Calculations on Cs₂UF₆ in P-3m1 with r2SCAN+U shifted to the HSE06 gap yield a static refractive index n(0) of 1.53, an electronic contribution to the dielectric constant of 2.34, a real part of the complex refractive index at 589 nm of 1.54, a long-wavelength birefringence of 0.022, a birefringence at a wavelength of 589 nm of 0.023 and a Vd of 72. With r2SCAN meta-GGA, we obtain for Dy2Mn3Cu9P7 in P-6 a net moment of the non-4f electrons of 0.00 μB per formula unit. With r2SCAN+rVV10, we obtain for Cs2LiBiBr6 in Fm-3m an average partial charge on cesium by Bader partitioning of 0.87 e, an average partial charge on lithium by Bader partitioning of 0.91 e, an average partial charge on bismuth by Bader partitioning of 1.54 e and an average partial charge on bromine by Bader partitioning of -0.70 e. With r2SCAN meta-GGA, we obtain for NbNiPd₂ in Pmmn a bulk modulus B of 215 GPa. With r2SCAN+rVV10, we obtain for C₁₄H₁₆N₂O₆Zn in P2₁/c an electric field gradient Vzz at N of -7.26 ×10²¹ V/m², an EFG asymmetry parameter η at the N site of 0.24, an absolute value of eQV_zz/h at the nitrogen nucleus of 3.59 MHz, a N NQR frequency ν_NQR (highest line) of 2.90 MHz, an electric field gradient Vzz at Zn of -3.32 ×10²¹ V/m² and an EFG asymmetry parameter η at the Zn site of 0.14. With r2SCAN meta-GGA, we obtain for MgAu8Zn2 in C2/m an intensity reflection coefficient at 450 nm of 59 %, an intensity reflection coefficient at 550 nm of 70 %, an intensity reflection coefficient at 633 nm of 78 % and an intensity reflection coefficient at 650 nm of 80 %. With r2SCAN+rVV10, we obtain for RbLiSbCl₆ in P312 an average partial charge on rubidium by Bader partitioning of 0.89 e, an average partial charge on lithium by Bader partitioning of 0.91 e, an average partial charge on antimony by Bader partitioning of 1.97 e and an average partial charge on chlorine by Bader partitioning of -0.63 e. Calculations on DyCo₂Si₂ in I4/mmm with r2SCAN meta-GGA yield an imaginary part of the interband dielectric function at 0.5 eV of 47, an imaginary part of the interband dielectric function at 0.75 eV of 46, an imaginary part of the interband dielectric function at 1 eV of 28, an imaginary part of the interband dielectric function at 1.25 eV of 21, an imaginary part of the interband dielectric function at 1.5 eV of 17 and an imaginary part of the interband dielectric function at 2 eV of 13. With r2SCAN meta-GGA, we obtain for Y₂CO in C2/c a real relative permittivity (n² − k²) at 633 nm of 5.7 and an ε″(633 nm) of 6.2. With r2SCAN+rVV10 shifted to the HSE06 gap, we obtain for Cs₂BaSnO₄ in I-4 a photon energy hν at the 1 per micron onset of direct absorption of 4.67 eV, a calculated onset energy in excess of the band gap Eg of 0.45 eV, a photon energy hν at the 10 per micron onset of direct absorption of 5.23 eV, a 589 nm absorption coefficient due to k-conserving transitions of 0.00 per μm and a theoretical maximum power conversion efficiency of a 0.5 μm thick solar cell from direct absorption of 0.0 %. Calculations on La₂PuTaN₅ in Cmc2₁ with r2SCAN meta-GGA yield an a-axis hole effective mass of 1.5 m₀, a hole effective mass along [001] of 3.5 m₀ and a hole effective mass along the b axis of 8.6 m₀. With r2SCAN meta-GGA, we obtain for Na₂NbO₂(AsO₄) in C2/c an absolute value of eQV_zz/h at the arsenic nucleus of 52.9 MHz and an As NQR frequency ν_NQR (highest line) of 27.5 MHz. Calculations on BaNbVO₆ in P3 with r2SCAN meta-GGA yield an elastic tensor component C11 of 189 GPa, an elastic tensor component C12 of 91.3 GPa, an elastic tensor component C13 of 48.2 GPa, an elastic tensor component C33 of 97.1 GPa, an elastic tensor component C44 of 32.7 GPa and an elastic tensor component C14 of -5.8 GPa. With r2SCAN meta-GGA, we obtain for Na3GaS3 in P21/c a minimum Ga–S interatomic distance of 2.22 angstrom and a minimum Na–S interatomic distance of 2.75 angstrom. With r2SCAN meta-GGA, we obtain for InGa₁₄Sn in Amm2 a Ga–Ga nearest-neighbor distance of 2.65 angstrom, a minimum Ga–Sn interatomic distance of 2.83 angstrom and a minimum In–Ga interatomic distance of 2.84 angstrom. With r2SCAN meta-GGA, we obtain for Ca₃Au₈Al₃ in C2/m a PDOS(EF) of calcium 3d orbitals per eV per atom of Ca of 0.36, a PDOS(EF) of gold 5d orbitals per eV per atom of Au of 0.075 and a PDOS(EF) of aluminum 3p orbitals per eV per atom of Al of 0.56. With r2SCAN meta-GGA, we obtain for IrGeAs in P2₁/c an imaginary part of the interband dielectric function at 0.5 eV of 0.23, an imaginary part of the interband dielectric function at 0.75 eV of 3.5, an imaginary part of the interband dielectric function at 1 eV of 10, an imaginary part of the interband dielectric function at 1.25 eV of 8.9, an imaginary part of the interband dielectric function at 1.5 eV of 7.8 and an imaginary part of the interband dielectric function at 2 eV of 10. With r2SCAN meta-GGA, we obtain for beta-Sn₂P₂O₇ a minimum P–O interatomic distance of 1.50 angstrom and a minimum Sn–O interatomic distance of 2.12 angstrom. Calculations on Ru₃Ga₂Al in Cmmm with r2SCAN meta-GGA yield an intensity reflection coefficient at 450 nm of 42 %, an intensity reflection coefficient at 550 nm of 26 %, an intensity reflection coefficient at 633 nm of 40 % and an intensity reflection coefficient at 650 nm of 50 %. With r2SCAN+rVV10, we obtain for Li₂ThSnCl₈ in P-1 a mean atoms-in-molecules (AIM) basin volume for Li of 3.7 Å^3, a mean atoms-in-molecules (AIM) basin volume for Th of 20.2 Å^3, a mean atoms-in-molecules (AIM) basin volume for Sn of 22.5 Å^3 and a mean atoms-in-molecules (AIM) basin volume for Cl of 34.6 Å^3. With r2SCAN meta-GGA, we obtain for PrFe₂Ge₂ in I4/mmm (remark: metallic, and in good metals electrons carry most of the heat) a bulk modulus divided by modulus of rigidity of 1.99, a compressional wave velocity of 4.84 km s⁻¹, a shear sound velocity of 2.65 km s⁻¹, a Debye sound velocity vD of 2.96 km s⁻¹, a characteristic Debye temperature Θ of 337 K and a κL,min of 0.83 W m⁻¹ K⁻¹. Calculations on Ba₂TeS in Pmmn with r2SCAN+rVV10 yield a 5p orbital population per Ba atom (occupied states) of 6.0, an occupied Ba 5p band center relative to the valence band maximum of -12.40 eV, a 5s orbital population per Te atom (occupied states) of 1.8, an occupied Te 5s band center relative to the valence band maximum of -9.22 eV, a 5p orbital population per Te atom (occupied states) of 5.4 and an occupied Te 5p band center relative to the valence band maximum of -0.92 eV. With r2SCAN+rVV10 shifted to the HSE06 gap, we obtain for C₉H₈BrIOSe in P2₁ a static refractive index n(0) of 1.89, an electronic contribution to the dielectric constant of 3.58, a real part of the complex refractive index at 589 nm of 1.95, a long-wavelength birefringence of 0.420, a birefringence at a wavelength of 589 nm of 0.486 and a Vd of 18. With r2SCAN meta-GGA, we obtain for K₂Cd(CO₃)₂ in R-3m an electric field gradient Vzz at C of 3.01 ×10²¹ V/m², an EFG asymmetry parameter η at the C site of 0.00, an electric field gradient Vzz at O of -13.6 ×10²¹ V/m², an EFG asymmetry parameter η at the O site of 0.91, an absolute value of eQV_zz/h at the oxygen nucleus of 8.41 MHz and an O NQR frequency ν_NQR (highest line) of 2.26 MHz. Calculations on Sr2AgZn4Sn3 in P-4m2 with r2SCAN meta-GGA yield a ρ × λ (worst axis) of 48.9 ×10⁻¹⁶ Ω m². With r2SCAN meta-GGA, we obtain for K₂Sn₂Ge₂O₇ in P-3m1 a 3p orbital population per K atom (occupied states) of 6.0, an occupied K 3p band center relative to the valence band maximum of -12.48 eV, a 5s orbital population per Sn atom (occupied states) of 1.5, an occupied Sn 5s band center relative to the valence band maximum of -4.06 eV, a 5p orbital population per Sn atom (occupied states) of 1.3 and an occupied Sn 5p band center relative to the valence band maximum of -2.77 eV. Calculations on ZrNi₅P in P4/mmm with r2SCAN meta-GGA yield a rigidity modulus of 62.8 GPa, a Young's modulus E of 170 GPa, a Poisson's ratio (μ) of 0.35, a density ρ of 7.96 g/cm3, a K of 190 GPa and a universal elastic anisotropy (AU) of 0.21. Calculations on La2Ti4O11 in C2/c with r2SCAN meta-GGA yield an elastic tensor component C46 of -0.9 GPa. Calculations on MnFe₃Te₄ in Cm with r2SCAN shifted to the HSE06 gap yield a calculated onset energy in excess of the band gap Eg of 0.20 eV, a photon energy hν at the 10 per micron onset of direct absorption of 1.78 eV, a 589 nm absorption coefficient due to k-conserving transitions of 19 per μm and a theoretical maximum power conversion efficiency of a 0.5 μm thick solar cell from direct absorption of 26.4 %. Calculations on Fr₃H₂I in P-3m1 with r2SCAN+rVV10 shifted to the HSE06 gap yield a photon energy hν at the 1 per micron onset of direct absorption of 3.42 eV, a calculated onset energy in excess of the band gap Eg of 0.16 eV, a photon energy hν at the 10 per micron onset of direct absorption of 3.91 eV, a 589 nm absorption coefficient due to k-conserving transitions of 0.00 per μm and a theoretical maximum power conversion efficiency of a 0.5 μm thick solar cell from direct absorption of 1.7 %. Calculations on Ti₃TaSn₂C₂ in P3m1 with r2SCAN meta-GGA yield a 5p orbital population per Sn atom (occupied states) of 2.8, a band center ε_5p − EF of occupied Sn states of -3.85 eV, a 2p orbital population per C atom (occupied states) of 3.3 and a band center ε_2p − EF of occupied C states of -4.14 eV. With r2SCAN meta-GGA, we obtain for La₂Pd₃ZnP₄ in P-4m2 a density ρ of 7.19 g/cm3.